Simulation summary

gaseous SiH2F(NsBu2), name: (di-sec-butylamino)fluorosilane
functional: G0W0@ωB97X-D3(BJ)//ωB97X-D3(BJ)
binding energy of occupied level 13 (counted from the highest, with levels of like energy grouped): 14.9 eV
binding energy of occupied level 14 (counted from the highest, with levels of like energy grouped): 15.3 eV
binding energy of occupied level 15 (counted from the highest, with levels of like energy grouped): 15.6 eV
binding energy of occupied level 16 (counted from the highest, with levels of like energy grouped): 15.6 eV
binding energy of occupied level 17 (counted from the highest, with levels of like energy grouped): 16.0 eV
binding energy of occupied level 18 (counted from the highest, with levels of like energy grouped): 16.8 eV

cubic CV (Fm-3m, No. 225), B at a vacancy trap on the V sublattice, B coordinated to 4 C, host C in off-lattice positions
functional: RPBE on rescaled r²SCAN geometries
remark: not checked against measurements; run without spin, though r2SCAN would give the crystal moments; the lone vacancy reconstructs, with host C displaced off the lattice sites
binding energy of interstitial B to the vacancy (positive if they attract, without zero-point energy): 2.11 eV
binding energy of interstitial B to the vacancy (positive if they attract, with zero-point energy from r2SCAN): 2.13 eV

aqueous-phase [Co(HSO4)(H2O)5]2+, octahedral, singlet, ligand bound by 1 sulfuryl O, protonated at sulfuryl O; ligand, in any protonation state: sulfate
functional: ωB97M-V/SMD//B3LYP-D4 with no outer waters
HOMO energy: -11.660 eV
LUMO energy (may be a diffuse state): -1.580 eV
continuum solvation energy: -1112.0 kJ/mol
dipole moment (about the center of mass): 24.73 D

pristine Pt(111) surface, reaction NMe2* → MeN=CH2* + H* (ligand's decomposition on a metal; following HNMe2 → NMe2* + H), periodic surface cell, 1.07 nm²
functional: r²SCAN+rVV10
remark: its electronic state is in doubt
activation barrier: 0.19 eV
reverse barrier: 0.69 eV

tetragonal Si2W (I4/mmm, No. 139), He at a vacancy trap on the Si sublattice, helium with 9 Si and 5 W in its coordination shell
functional: RPBE on rescaled r²SCAN geometries
remark: not checked against measurements
binding energy of interstitial He to the vacancy (positive if they attract, without zero-point energy): 3.58 eV
binding energy of interstitial He to the vacancy (positive if they attract, with zero-point energy from r2SCAN): 3.63 eV

aluminum and gadolinium co-doped monoclinic Hf0.5Zr0.5O2 (P21/c) on 3.12% and 3.12% of cation sites respectively, with 1.56% of O sites vacant for charge compensation, zero pressure, one Hf15Zr15AlGdO63 SQS
functional: r²SCAN+rVV10
mean Bader charge of Al: 2.59 e
mean Bader charge of Hf: 2.72 e
mean Bader charge of Zr: 2.68 e
mean Bader charge of Gd: 2.20 e
mean Bader charge of O: -1.36 e

third transition state in the aqueous cleavage of the Si-Ge bond of SiH-Ge at a corner of a ten-atom cage cut from silicon and capped with H, as on a (111) face, with Si elsewhere (a cluster model of SiGe) by water, 3 further explicit waters, in pure water, associative path; at this point: 2 H transfers
functional: B3LYP-D4/C-PCM
Si-Ge distance (bond to the leaving group): 4.133 Å
magnitude of the imaginary frequency: 860 cm-1

polar orthorhombic (Pca21) ZrO2 with Ga on 6.25% of the cation sites and compensating vacancies on 1.56% of the O sites, (001) film at -3% biaxial strain, one quasi-random Zr30Ga2O63 cell, uniform polarization reversal with oxygen crossing the cation planes, through Pbcm
functional: HSE06 on r²SCAN+rVV10 geometries
computed band gap (at the transition state): 4.97 eV

short-circuited Ru(0001)/Hf0.5Zr0.5O2(111)/Ru(0001) capacitor with a polar Pca2_1 film, 6 cation planes thick, ordered alloy, hcp Ru strained to fit the film, abrupt single-domain model, polarization counted from cubic fluorite, with Sc in place of all the outermost cations and 1/2 O removed for each outermost cation at its top interface
functional: TASK on r²SCAN+rVV10 geometries
remark: not checked against measurements; such voltages were far off in lab checks, mostly with the wrong sign
built-in voltage (top electron barrier minus bottom, at zero displacement field): 0.25 V

a free-standing (010) film of 10 cation layers cut from β (C2/m) Ga2O3, indexed on a 12.2 × 3.0 × 5.8 Å cell, with 3 × (O added as a peroxide) on each face per 69 Å² cell
functional: r²SCAN+rVV10
remark: not checked against measurements
mean bond length in cation layer 1 (counted from the surface, mean of both faces): 1.882 Å
mean bond length in cation layer 2 (counted from the surface, mean of both faces): 1.925 Å
mean bond length in cation layer 3 (counted from the surface, mean of both faces): 1.922 Å
mean bond length in cation layer 4 (counted from the surface, mean of both faces): 1.928 Å
mean bond length in cation layer 5 (counted from the surface, mean of both faces): 1.929 Å

MgO (Fm-3m), N on O's site next to Ti on Mg's site, charge +2, spin 1/2, about C2v symmetry, nucleus: Mg with 5 O at 2.06 to 2.10 Å and 1 N at 2.25 Å, 2.25 Å from the atom with the most spin
functional: DFT-HSE06
remark: the isotropic part lacks core polarization
isotropic ²⁵Mg hyperfine coupling a: 1.82 MHz
axial ²⁵Mg hyperfine coupling b (A∥ = a + 2b): -0.18 MHz

magnesium- and hafnium-codoped wurtzite GaN, with 8.33% and 8.33% of cation sites occupied, respectively, (0001) film, -2% biaxial strain, Ga40Mg4Hf4N48 SQS cell, homogeneous polarization switching via the h-BN-like structure
functional: DFT-r2SCAN
remark: not checked against measurements
switching barrier: 538.4 meV per formula unit
energy of the reversed state relative to the start, with the dopants left in place: 3.9 meV per formula unit
spontaneous polarization (half the charge switched along c): 135.1 μC/cm²

reaction of Al(CH3CH(CH2)CH3)2* with Ti(CH3)Cl3* to form Al(CH3CH(CH2)CH3)2Cl* and Ti(CH3)Cl2* on Al-terminated Al3Ti(110)
functional: rev-vdW-DF2
remark: this method missed its lab check; only an estimate, as no saddle converged
activation barrier from the separately adsorbed reactants: 0.51 eV

α-Al2O3 (R-3c), C on O's site next to C on O's site, charge -1, spin 1/2, about C1 symmetry
functional: r²SCAN on HSE06 geometries
net spin on all the Al atoms: 0.17 electrons
net spin on all the C atoms: 0.70 electrons
net spin on all the O atoms: 0.13 electrons

4H-SiC (P63mc), B on Si's site next to Be on Si's site, 4H polytype, charge -1, on the Si site with 4 C at 1.89 to 1.90 Å
functional: DFT-r2SCAN
Bader charge of Si (one atom 3.2 Å from the defect's centre): 2.73 e
Bader charge of Si (one atom 3.3 Å from the defect's centre): 2.74 e
Bader charge of Si (one atom 3.4 Å from the defect's centre): 2.72 e
Bader charge of C (one atom 3.4 Å from the defect's centre): -2.28 e
Bader charge of Si (one atom 3.8 Å from the defect's centre): 2.71 e
Bader charge of Si (one atom 3.9 Å from the defect's centre): 2.73 e

Zn-on-Si substitutional defect near the amorphous SiO2/amorphous InGaZnO4 heterointerface, at a depth of 5.3 Å in amorphous SiO2 from interface 1, 4-fold coordinated by O
functional: TASK
remark: one site in one model; a metastable level in HSE06; involves a charge at which the stack's own anions bond to each other; the same calculation in HSE06 missed its lab check
transition level above valence band of amorphous InGaZnO4 (0/-1): 0.96 eV

solid Fe2(CO)6(Se2), molecular crystal, space group P-1, 2 formula units per primitive cell
functional: rev-vdW-DF2
shortest intermolecular Fe-O contact: 3.97 Å

amorphous In-Zn oxide (In:Zn = 1:5), O atom (bonded to 2 In and 2 Zn; to 2 In and 1 Zn without the defect; 2.50 Å from the defect) at interstitial H (charge +1; as a hydroxyl; nearest metals Zn at 2.4 Å, Zn at 2.4 Å, Zn at 2.5 Å, Zn at 2.8 Å and Zn at 2.8 Å)
functional: DFT-r2SCAN
remark: not checked against measurements; a learned potential made the glass; without the cell's charged background, about 0.2 eV higher per unit of positive charge; with the core hole its sign may differ
initial-state O 1s binding-energy shift (relative to its element's mean in the defect-free film): 0.19 eV
initial-state O 1s binding-energy shift (relative to the same atom without the defect): 0.47 eV

wurtzite ZnO with Cd on 8.33% of the cation sites, (0001) film at -3% biaxial strain, one quasi-random Zn44Cd4O48 cell
functional: DFT-r2SCAN
remark: not checked against measurements
longitudinal sound speed along c at open circuit: 6.84 km/s

reaction TiCpCl3(g) + 7/2 SiH4(g) → TiSi2(s) + 3/2 SiCl2(g) + 5/2 C2H2(g) + 7 H2(g)
functional: r²SCAN+rVV10//rev-vdW-DF2
remark: this method missed its lab check, putting depositions too far uphill
electronic reaction energy: 8.80 eV
reaction free energy with each gas at 1 bar (200 °C): 4.18 eV
reaction free energy with each gas at 1 bar (300 °C): 3.33 eV
reaction free energy with each gas at 1 bar (400 °C): 2.46 eV

bare (10-10) face of beta-Si3N4, surface N atom (bonded to 3 Si; 2.0 Å below the adsorbate-free surface's top heavy atom; one of 2 alike) beside intact adsorbed BCl3, surface concentration Γ = 0.76 nm⁻²
functional: r²SCAN+rVV10
remark: at best metastable, as a reacted form is lower; a bond of the surface opens
shortest bond length N-Si: 1.75 Å
longest bond length N-Si: 1.77 Å

clean AlN(10-10), reaction SiH2Cl2(g) → SiH2Cl* + Cl* (dissociative adsorption; SiH2Cl goes to the N atom and Cl to the Al atom) at two bonded surface atoms (bare Al and bare N), 1.23 nm² cell
functional: r²SCAN+rVV10
remark: not checked against measurements; the path is probably at a poor site
reaction energy (from the separated reactants to the product): -3.59 eV

wurtzite GaN (P63mc), Fe on Ga's site next to Ge on Ga's site, charge +1, spin 5/2, about Cs symmetry, nucleus: Ge with 4 N at 1.88 Å, part of the defect, 3.2 Å from the atom with the most spin
functional: DFT-HSE06
quadrupole coupling eQVzz/h of ⁷³Ge: -2.35 MHz
field-gradient asymmetry η: 0.52
net spin on the atom (in its Voronoi cell): 0.008 electrons
net s spin on the atom (in its PAW sphere): 0.001 electrons
net p spin on the atom (in its PAW sphere): 0.004 electrons
net d spin on the atom (in its PAW sphere): 0.002 electrons

near-interface V_O, monoclinic ZrO2(001) on amorphous SiO2, at a depth of 1.9 Å in amorphous SiO2 from interface 2, 2-fold coordinated by Si
functional: DFT-HSE06
remark: one site in one model; a metastable level; this method missed its lab check
transition level above valence band of monoclinic ZrO2 (+1/0): 1.16 eV
transition level below conduction band of monoclinic ZrO2 (+1/0): 4.05 eV
transition level above valence band of amorphous SiO2 (+1/0): 1.78 eV
transition level below conduction band of amorphous SiO2 (+1/0): 5.70 eV

surface reaction HI_ad → H_ad + I_ad on Ru(0001) in the presence of 6.9 preadsorbed Cl per nm², cell cross-section 1.02 nm^2
functional: optB88-vdW//rev-vdW-DF2
remark: not checked against measurements
reaction energy (each species adsorbed separately): -1.14 eV

rutile O2Ti (P42/mnm, No. 136), complex of magnesium on the titanium site and the hydrogen interstitial, charge -1, atom: Mg with 6 O at 2.02 to 2.07 Å, part of the defect
functional: DFT-r2SCAN
Bader charge of Mg (ground state): 1.69 e

amorphous In-Ga oxide (In:Ga = 1:2), Ga atom (neighbours O at 1.83, 1.85, 1.89 and 1.91 Å; nearest metal Ga at 3.04 Å; 3.76 Å from the defect) at an O vacancy (charge +2; the missing O was bonded to 1 In and 2 Ga; nearest metals In at 2.1 Å, Ga at 2.2 Å, Ga at 2.4 Å, Ga at 3.0 Å and Ga at 3.7 Å)
functional: LAK ΔSCF on r²SCAN geometries
remark: not checked against measurements; a learned potential made the glass; includes a lasting rearrangement of the glass; without the cell's charged background, about 0.2 eV higher per unit of positive charge
core-level Ga 2p binding-energy shift (relative to its element's mean in the defect-free film): 0.51 eV

low-cristobalite SiO2(101) carrying 4.9 single (Q³) SiOH groups per 100 Å², reaction In-O-H* + ZnEt2 → In-O-ZnEt* + C2H6 (next cycle's ligand exchange; following O-H* + InMe3 → O-InMe2* + CH4 and then O-InMe2* + H2O → O-InMe(OH)* + CH4 and then O-InMe(OH)* + H2O → O-In(OH)2* + CH4; the grafted In is bonded to one O and one OH of the surface), slab area 1.63 nm² per cell
functional: r²SCAN+rVV10
remark: other bonds change too; the starting surface has a lower form
highest occupied level of the slab (after the step, with any gaseous product gone, relative to vacuum): -5.97 eV
lowest unoccupied level of the slab (after the step, with any gaseous product gone, relative to vacuum): -2.86 eV
change in the cell's outward dipole (after the step, with any gaseous product gone, from the surface before the step): 0.03 e Å

O vacancy with extra F near the As-terminated In0.5Ga0.5As(001)/Al2O3 interface, 1.8 Å into the amorphous Al2O3 from interface 1, the upper (001) face of In0.5Ga0.5As terminated in arsenic, against Al2O3
functional: HISS
remark: one site in one model; the carrier is trapped on other atoms nearby; not checked against measurements
binding energy (positive if bound) relative to a free F atom (charge +1 before and after): 6.77 eV

Cl–H bond cleavage in HCl* on Si-terminated Mo3Si(110) precovered to 11.8 O per nm², cell cross-section 1.35 nm^2
functional: RPBE//rev-vdW-DF2
remark: the layer has a lower arrangement that the search missed; the surface itself rearranges; the clean surface's value is doubtful
energy of the transition state less that on the clean surface, both relative to the gas: 0.60 eV

the aqueous oxidation of the Si-H bond of Si(SiH3)F2-H (a cluster model of silicon) by H2O2 with HF, 3 further explicit waters, etchant at 1 mol/L, its parts already together, multistep oxidation
functional: ωB97M-V/SMD//B3LYP-D4
remark: this method missed its lab check
gas-phase electronic part of the Gibbs energy barrier at 25 °C: 38.7 kJ/mol
continuum solvation part of the Gibbs energy barrier at 25 °C: 1.1 kJ/mol
zero-point part of the Gibbs energy barrier at 25 °C: -4.2 kJ/mol
thermal enthalpy part of the Gibbs energy barrier at 25 °C: 1.2 kJ/mol
entropic (-TΔS) part of the Gibbs energy barrier at 25 °C: 48.0 kJ/mol

clean AlAs(110), neutral B atom on Al's site, 1.36 nm² cell
functional: HSE06-D3(BJ)//r²SCAN+rVV10
remark: r2SCAN+rVV10 missed its lab check
segregation energy from the sixth atomic layer to the top atomic layer (negative if favourable): -0.32 eV
segregation energy from the sixth atomic layer to the second atomic layer (negative if favourable): -0.08 eV
segregation energy from the sixth atomic layer to the third atomic layer (negative if favourable): -0.04 eV
segregation energy from the sixth atomic layer to the fourth atomic layer (negative if favourable): -0.03 eV